First-principles data

Compound; Space group; Case; Functional; Result
ordered Sc₀.₇₅In₀.₂₅N; I4/mmm; -; DFT (r2SCAN); "lattice constant a 4.547 Å; lattice constant c 9.123 Å"
Tl2PtCl5Br; I4mm; -; hybrid DFT (HSE06); "lattice constant a 7.137 Å; lattice constant c 10.11 Å; density 5.551 g/cm³; mean distance to the nearest neighbour 2.612 Å; shortest distance between two atoms 2.319 Å"
Fe₅Pd₇; C2/m; -; DFT (r2SCAN); "lattice constant a 13.54 Å; lattice constant b 2.776 Å; lattice constant c 9.218 Å; density 10.14 g/cm³; mean distance to the nearest neighbour 2.588 Å; β of the conventional cell 104.5 °"
ε-Ni₃N; -; Zn-on-Ni substitution, 1 in 18; DFT (r2SCAN); "lattice constant a 4.612 Å; lattice constant c 4.236 Å; mean distance from the doped site to its 2 nearest neighbours 2.167 Å; change in volume per atom 1.707 %"
ordered Ge₀.₁₂₅Si₀.₈₇₅; Pmm2; Ga-on-Si substitution (site 2 of 5), 1 in 28; DFT (r2SCAN); "lattice constant a 6.399 Å; lattice constant b 7.672 Å; lattice constant c 6.685 Å; mean distance from the doped site to its 4 nearest neighbours 2.389 Å; change in volume per atom 0.340 %"
Ir₂CoPt; R3m; -; DFT (PBEsol); "lattice constant a 2.691 Å; lattice constant c 25.91 Å; density 19.58 g/cm³; mean distance to the nearest neighbour 2.602 Å; shortest distance between two atoms 2.555 Å"
cubic Mg₃N₂; -; Ge-on-N substitution (site 2 of 2), 1 in 16; DFT (r2SCAN); "lattice constant a 10.11 Å; mean distance from the doped site to its 6 nearest neighbours 2.476 Å; change in volume per atom 5.314 %"
SrRh₂SiAs; I4mm; -; DFT (r2SCAN); "lattice constant a 4.137 Å; lattice constant c 10.79 Å; density 7.134 g/cm³; mean distance to the nearest neighbour 2.559 Å; shortest distance between two atoms 2.360 Å"
Ta₂Se; P4/nmm; Ir-on-Ta substitution (13-fold site), 1 in 16; r²SCAN+D3(BJ); "lattice constant a 3.352 Å; lattice constant c 10.07 Å; mean distance from the doped site to its 13 nearest neighbours 2.975 Å; change in volume per atom 0.949 %"
ZrTi₂PdO; I4/mcm; C-on-O substitution, 1 in 6; DFT (r2SCAN); "lattice constant a 5.649 Å; lattice constant c 9.258 Å; mean distance from the doped site to its 6 nearest neighbours 2.135 Å; change in volume per atom 0.712 %"
TaNb₂MoS₈; Cm; -; r²SCAN+D3(BJ); "lattice constant a 25.08 Å; lattice constant b 3.291 Å; lattice constant c 5.720 Å"
Pb₄Sn₂Se₅Te; P3m1; In-on-Pb substitution (site 1 of 4), 1 in 12; DFT (r2SCAN); "lattice constant a 4.360 Å; lattice constant c 21.42 Å; mean distance from the doped site to its 6 nearest neighbours 3.066 Å; change in volume per atom -1.510 %"